Calculations on a free-standing (111) slab, 0.71 nm thick, of cubic Ag (space group Fm-3m, cubic) (3 atomic planes, ordered array of 6.9 O adatoms per nm² on the upper surface) with PBEsol on rescaled r²SCAN geometries (remark: not checked against measurements) yield an adsorption energy per O atom (against ½ O2, negative if bound, without zero-point energy) of -0.06 eV.
With HSE, we obtain for a zinc-site vacancy adjacent to a zinc-site vacancy in zinc-blende ZnSe (space group F-43m, cubic) (minimum-energy configuration at every charge state) (remark: the pair may not be bound; not checked against measurements) a lowest principal value of the elastic dipole (positive if it expands the crystal) (charge -3, Fermi level at the valence band top) of -9.1 eV, a middle principal value of the elastic dipole (positive if it expands the crystal) (charge -3, Fermi level at the valence band top) of -6.5 eV and a highest principal value of the elastic dipole (positive if it expands the crystal) (charge -3, Fermi level at the valence band top) of -5.5 eV.
With rev-vdW-DF2, we obtain for the Pt(111) surface reaction Cp → cyclo[CCHCHCHCH] + H (all species adsorbed) (remark: this method missed its lab check) an activation barrier from the adsorbed reactant of 1.35 eV.
With optB86b-vdW on r²SCAN geometries, we obtain for iron diffusion by exchange with a vacancy in cubic HfC (space group Fm-3m, cubic) (on the C sublattice, in a pair with one C vacancy) (remark: not checked against measurements; activation energies built on it missed their lab check) a migration barrier (in all three dimensions) of 2.45 eV and a top of the highest hop in which the guest moves (above the lowest guest-vacancy pair) of 0.40 eV.
With transition-state theory on HSE06-D3(BJ)//r²SCAN+rVV10, we obtain for the etch step (*Ge)2(*GeBr)GeBr + MeOH(g) → (*Ge)2(*GeBr)Ge(OCH3) + HBr(g) (MeOH replacing Br) on dimerized Ge(100)-(2×1) with one terminal Ge-Br bond per dimer atom (in-plane cell area of 1.28 nm²) (remark: r2SCAN+rVV10 missed its lab check on barriers; the saddle may be that of another motion) a log10 of the rate of crossing the barrier in s⁻¹ (from the gas at 1 Torr, per free site, 25 °C) of -13.2, a log10 of the rate of crossing the barrier in s⁻¹ (from the gas at 1 Torr, per free site, 250 °C) of -7.2, a log10 of the rate of crossing the barrier in s⁻¹ (from the gas at 1 Torr, per free site, 600 °C) of -3.8, a log10 of the rate constant of crossing the barrier in s⁻¹ (from the adsorbed state, 25 °C) of -6.9 and a log10 of the rate constant of crossing the barrier in s⁻¹ (from the adsorbed state, 250 °C) of 0.2.
With r²SCAN on HSE06 geometries, we obtain for beryllium at the gallium position adjacent to phosphorus at the nitrogen position in α-GaN (charge 0, spin 1/2, about Cs symmetry, nucleus: Ga with 3 N at 1.92 to 1.93 Å and 1 P at 2.25 Å, 2.25 Å from the atom with the most spin) a quadrupole coupling eQVzz/h of ⁶⁹Ga of 8.54 MHz and a net spin on the atom (in its Voronoi cell) of 0.009 electrons.
Calculations on ZrCl* → Zr* + Cl* on Al-terminated D0₂₃-ZrAl<sub>3</sub>(110) with harmonic transition-state theory on RPBE//rev-vdW-DF2 yield a log10 of the forward rate constant in s⁻¹ (200 °C) of -1.9, a log10 of the forward rate constant in s⁻¹ (300 °C) of 0.6, a log10 of the forward rate constant in s⁻¹ (400 °C) of 2.4 and a log10 of the backward rate constant in s⁻¹ (300 °C, per site at unit coverages) of 8.7.
With PBEsol on HSE06 geometries, we obtain for magnesium at the silicon position adjacent to nitrogen at the carbon position in 4H-SiC (space group P6<sub>3</sub>mc, hexagonal) (4H, q = +1, S = 1, C(h) and Si(k) sites, approx. Cs point group) a net spin on all the C atoms of 1.76 electrons, a net spin on all the Mg atoms of 0.08 electrons, a net spin on all the N atoms of 0.01 electrons and a net spin on all the Si atoms of 0.15 electrons.
With PBEsol on HSE06 geometries, we obtain for silicon at the lanthanum position adjacent to an oxygen-site vacancy in hexagonal La<sub>2</sub>O<sub>3</sub> (space group P-3m1, trigonal) (charge state +2, total spin 1/2, O site with CN = 6 (avg. O–La 2.73 Å), point group ≈ Cs) a net spin on all the La atoms of 0.72 electrons, a net spin on all the O atoms of 0.28 electrons and a net spin on all the Si atoms of 0.00 electrons.
With ωB97X-D3(BJ), we obtain for the transition state of the gas-phase addition WOF4 + SiCl(CH3)3 → W(Si(CH3)3(O))ClF4 (singlet reaction channel) a Si-Cl distance (breaking bond) of 2.50 Å, a Si-Cl Mayer bond order (breaking bond) of 0.48, a W-Cl distance (forming bond) of 2.45 Å, a W-Cl Mayer bond order (forming bond) of 0.67, a Si-O distance (forming bond) of 2.00 Å and a Si-O Mayer bond order (forming bond) of 0.49.
Calculations on rhodium at the barium position in tetragonal BaTiO<sub>3</sub> (space group P4mm, tetragonal) with r²SCAN (remark: the perfect host is probably unstable at 0 K; the spin is unsure) yield a local moment on the Rh atom (charge 0, in its PAW sphere) of 0.82 μB.
With r²SCAN, we obtain for Ti-site Os at the energy barrier top for 1/3[-12-10] shear on (10-10) in hexagonal Ti (space group P6<sub>3</sub>/mmc, hexagonal) (remark: this method probably overstates the magnetism) a magnetic moment of Os (on the site nearest the fault plane) of 0.00 μB and a magnetic moment of Os (far from the fault) of 0.00 μB.
With rev-vdW-DF2, we obtain for the band of the O-H stretch of weakly hydrogen-bonded OH bonded to Si (one mode per cell) at the reacting site before the step O-H* + O-Ru(C5H5)* → (O)2Ru* + CpH (earlier: RuCp2 binds at O-H and loses Cp as CpH) on a-SiO<sub>2</sub> (4.1 OH/nm²) (simulation cell of 1.5 nm²) (remark: such values missed their lab check in r2SCAN+rVV10; one small patch, and a learned potential made the glass) a harmonic wavenumber of 3634 cm-1.
Calculations on an O atom (bonded to C, and to Hf of the surface) of intact adsorbed HCOOH on bare, unpassivated (001) surface of the monoclinic polymorph of HfO<sub>2</sub> (coverage = 0.95/nm2) with HSE06 ΔSCF on r²SCAN+rVV10 geometries (remark: not checked against measurements; the surface is metastable, as it has a lower form; at best metastable, as a reacted form is lower; a bond of the surface opens) yield a core-level O 1s binding-energy shift (relative to O bonded to C in gaseous HCOOH) of -1.48 eV.
With PW6B95-D3(BJ)//ωB97X-D3(BJ), we obtain for Ta(N(CH<sub>3</sub>)<sub>2</sub>)5 + CH<sub>3</sub> → Ta(CH<sub>3</sub>NCH<sub>2</sub>)(N(CH<sub>3</sub>)<sub>2</sub>)4 + CH<sub>4</sub> (gas-phase abstraction) (remark: the same calculation in ωB97M-V missed its lab check on activation energies) an activation enthalpy at 298 K (from separated reactants, doublet path) of 18.4 kJ/mol.
With r²SCAN, we obtain for an O atom (bonded to 1 In and 3 Zn; 3.00 Å from the defect) at an O vacancy holding one H (charge +1; as H on metal; the missing O was bonded to 4 Zn; nearest metals Zn at 1.9 Å, Zn at 1.9 Å, Zn at 1.9 Å, Zn at 2.2 Å and Ga at 3.4 Å) in amorphous In-Ga-Zn oxide (In:Ga:Zn = 5:1:6) (remark: such values missed their lab check; a learned potential made the glass) a quadrupole coupling C_Q of ¹⁷O of 1.66 MHz and a field-gradient asymmetry η of 0.44.
With r²SCAN, we obtain for an O atom (bonded to 2 Ga and 1 Zn; 3.40 Å from the defect) at interstitial H (charge -1; as H on metal; nearest metals Ga at 1.6 Å, Ga at 2.6 Å, Ga at 2.7 Å, Ga at 2.8 Å and Zn at 2.9 Å) in amorphous Ga-Zn oxide (Ga:Zn = 5:1) (remark: such values missed their lab check; a learned potential made the glass; usually not the lowest form at this charge) a quadrupole coupling C_Q of ¹⁷O of 5.96 MHz and a field-gradient asymmetry η of 0.11.
With optB86b-vdW, we obtain for PtSSe(Se-Pt-S)/PtS<sub>2</sub>, halfway between AbC AbC and AbC BcA, PtSSe on top and its atoms listed from the bottom (site letters run upward, cations lowercase and anions uppercase, layers constrained to equal in-plane lattice constants) (remark: not checked against measurements; sensitive to the choice of valence shells) an energy relative to AbC AbC stacking of 38.72 meV per unit cell and an interlayer spacing between the facing atomic planes of 3.066 Å.
With PBEsol on r²SCAN geometries, we obtain for bismuth at the hafnium position in cubic HfN (space group Fm-3m, cubic) (remark: not checked against measurements) a solution energy (against bulk Bi and bulk Hf) of 7.70 eV.
With HISS, we obtain for an O vacancy in amorphous In2O3 (in cells of 150 atoms) (n = 16 electron-trap sites, E<sub>F</sub> = E<sub>CBM</sub>) (remark: a learned potential made the glass; not checked against measurements) a share of sites whose stable charge is +2 of 100 %.
Calculations on an O atom (bonded to 1 Ga and 3 Zn; 3.49 Å from the defect) at an O vacancy with one H 2.6 Å away (charge -1; as H on metal; the missing O was bonded to 4 Zn; the metals nearest to the vacant site are Zn at 1.5 Å, Zn at 1.6 Å, Zn at 1.8 Å, Zn at 2.1 Å and Zn at 3.5 Å) in amorphous Ga-Zn-O with Ga:Zn = 1:2 with r²SCAN (remark: such values missed their lab check; a learned potential made the glass; metals trap two of the electrons, and in HSE06 such forms are almost never as stable as charge +1) yield a quadrupole coupling C_Q of ¹⁷O of -3.60 MHz and a field-gradient asymmetry η of 0.64.
Calculations on Al on Si's site next to B on Si's site in Si2N2O (space group Cmc21) (charge 0, spin 1, about C1 symmetry, nucleus: Si with 1 O at 1.62 Å and 3 N at 1.70 to 1.77 Å, 1.77 Å from the atom with the most spin) with DD-PBE0 on HSE06 geometries yield a net spin on the atom (in its Voronoi cell) of 0.003 electrons.
With r²SCAN, we obtain for an Ir atom inserted into amorphous Hf<sub>2</sub>Si<sub>2</sub>O<sub>5</sub>N<sub>2</sub> (charge 0 e, most stable site in each amorphous cell, cell-averaged) (remark: this method missed its lab check; a learned potential made the glass) a distance from Ir to its nearest atom of 2.07 Å.
With r²SCAN, we obtain for B on Si's site with added H near the SiO<sub>2</sub>/Si(001) interface, model 2 (2.8 Å from interface 1 on the Si side) (remark: one site in one model; one charge is only metastable; the same calculation in HSE06 missed its lab check) a transition level above valence band of Si (-1/-2) of 1.30 eV.
Calculations on N diffusion along the Σ13 (510)[001] symmetric tilt grain boundary in bcc Mo with r²SCAN (remark: this method missed its lab check) yield an energy of the substitutional N above the most stable state of N there of 1.16 eV and an energy of the interstitial N above the most stable state of N there of 0.00 eV.
With LAK on r²SCAN geometries, we obtain for a Zn atom (bonded to 4 O; 3.77 Å from the defect) at an O vacancy (charge +2; the missing O was bonded to 3 Zn; nearest metals Zn at 2.1 Å, Zn at 2.2 Å, Zn at 2.8 Å, Zn at 2.8 Å and Zn at 3.2 Å) in amorphous In-Zn-O with In:Zn = 1:2 (remark: such values missed their lab check; a learned potential made the glass; the sign means little, as η is near 1) a quadrupole coupling C_Q of ⁶⁷Zn of 14.0 MHz.
Calculations on the cleavage of the Si–N bond in the cluster model Si(OSiH<sub>3</sub>)(NH<sub>2</sub>)<sub>2</sub>–NHSiH<sub>3</sub> of silicon oxynitride by two HF in water (3 more waters included explicitly, 1 mol dm⁻³ etchant with its components already associated, proceeds associatively) with ωB97M-V/SMD//B3LYP-D4 (remark: this method missed its lab check) yield a Gibbs energy of the third intermediate relative to the separated reactants (adduct, 25 °C) of -60.2 kJ/mol, a Gibbs energy of the fourth transition state relative to the separated reactants (2 H transfers, 25 °C) of -45.7 kJ/mol, a Gibbs energy of the fourth intermediate relative to the separated reactants (adduct, 25 °C) of -73.7 kJ/mol, a Gibbs energy of the fifth transition state relative to the separated reactants (2 H transfers, 25 °C) of -48.6 kJ/mol, a Gibbs energy of the fifth intermediate relative to the separated reactants (adduct, 25 °C) of -86.2 kJ/mol and a Gibbs energy of the sixth transition state relative to the separated reactants (Si-N breaks, 25 °C) of -69.7 kJ/mol.
Calculations on a ferroelectric o-phase (Pca21) ZrO<sub>2</sub> (001) layer between two grounded Ti-terminated TiN (111) contacts (8 cation planes thick, rock-salt TiN strained to fit the film, abrupt single-domain model, polarization counted from cubic fluorite, with 1/2 O added and 1/2 H added for each outermost cation at its top interface, polarized away from the top interface) with RPBE on r²SCAN+rVV10 geometries (remark: the same calculation in HSE06 missed its lab check; a band edge is near the Fermi level in r2SCAN+rVV10, so carriers may spill into the film; electrons in the film probably pin an interface's barrier) yield an electron barrier (interface that the polarization points away from) of 0.72 eV, an electron barrier (interface that the polarization points toward) of 0.19 eV, a hole barrier (interface that the polarization points away from) of 3.24 eV and a hole barrier (interface that the polarization points toward) of 3.77 eV.
With HSE06 ΔSCF on r²SCAN geometries, we obtain for an O atom (neighbours Ga at 1.84 Å (which has 4 O), Zn at 1.91 Å (4 O), Zn at 2.07 Å (4 O); 2.6 Å from the defect) at interstitial H (charge -1; as H on metal; nearest metals Zn at 1.6 Å, Zn at 1.8 Å, Ga at 2.5 Å, Zn at 3.1 Å and Zn at 3.3 Å) in In-Ga-Zn oxide (amorphous, 1:3:6 metal atomic ratio) (remark: not checked against measurements; a learned potential made the glass; usually not the lowest form at this charge; without the cell's charged background, about 0.2 eV higher per unit of positive charge) a core-level O 1s binding-energy shift (relative to its element's mean in the defect-free film) of -0.47 eV.
Calculations on the gas-phase abstraction Co(tmeda)Cl<sub>2</sub> + CH<sub>3</sub> → Co(CH<sub>3</sub>N(CH<sub>2</sub>)CH<sub>2</sub>CH<sub>2</sub>N(CH<sub>3</sub>)CH<sub>3</sub>)Cl<sub>2</sub> + CH<sub>4</sub> (tmeda: tetramethylethylenediamine) with ωB97M-V//ωB97X-D3(BJ) (remark: this method missed its lab check on transition metals' reaction enthalpies; spin-contaminated) yield a reaction enthalpy at 298 K of -73.9 kJ/mol, a Gibbs energy of reaction at 100 °C and 1 bar of -68.2 kJ/mol, a Gibbs energy of reaction at 200 °C and 1 bar of -66.5 kJ/mol, a Gibbs energy of reaction at 300 °C and 1 bar of -64.8 kJ/mol and a Gibbs energy of reaction at 400 °C and 1 bar of -63.0 kJ/mol.
With r²SCAN with HSE06 band edges + a polaron self-interaction correction, we obtain for lithium at the aluminum position in normal spinel MgAl<sub>2</sub>O<sub>4</sub> a zero phonon line (electron capture at charge -1) of 4.40 eV, a relaxation energy (electron capture at charge -1) of 1.32 eV, a mean phonon energy (electron capture at charge -1) of 76 meV, a lower bound on the Huang Rhys factor (electron capture at charge -1) of 17.4, a classical barrier to nonradiative capture (electron capture at charge -1) of 1.81 eV and an emission width at 300 K (electron capture at charge -1) of 0.79 eV.
Calculations on the ligand-exchange equilibrium [Ge(OH)<sub>4</sub>] + C<sub>9</sub>H<sub>7</sub>NO ⇌ [Ge(C<sub>9</sub>H<sub>6</sub>NO)(OH)<sub>3</sub>] + H<sub>2</sub>O in water (ligand, in any protonation state: 8-hydroxyquinolinate) with ωB97M-V/SMD//B3LYP-D4 with 12 explicit outer waters plus a DLPNO-CCSD(T) correction found without them (remark: not checked against measurements, and ωB97M-V/SMD's mean absolute error on binding constants is 2.5 log units) yield a log10 of the equilibrium constant at 25 °C of 5.0.